DFT results

When the reaction Y-O-H* + ZnEt2 → Y-O-ZnEt* + C2H6 (next cycle's ligand exchange; following O-H* + YCp3 → O-Y(C5H5)2* + CpH and then O-Y(C5H5)2* + H2O → O-Y(C5H5)(OH)* + CpH and then O-Y(C5H5)(OH)* + H2O → O-Y(OH)2* + CpH; the grafted Y is bonded to three O and one OH of the surface) on α-cristobalite SiO2(101) with 4.9 single silanols per nm² (1.63 nm² cell) is calculated with HSE06-D3(BJ)//r2SCAN+rVV10 (remark: a surface group had already gained or lost an atom, unlike in the equation; the reference surface relaxed to a lower form; the starting fragment isn't quite the equation's), the calculated energy gap of the unreacted thin slab including surface states is 6.48 eV, the highest occupied level of the slab relative to the vacuum level before the reaction is -7.60 eV, the lowest unoccupied energy level of the starting slab with respect to vacuum is -1.12 eV, the calculated energy gap of the thin slab including surface states at the reaction's saddle point is 4.61 eV, the calculated final-state band gap E_g of the thin slab (with surface states, without any gas-phase product) is 5.65 eV and the vacuum-referenced highest occupied level of the reacted slab once any volatile product has desorbed is -6.93 eV.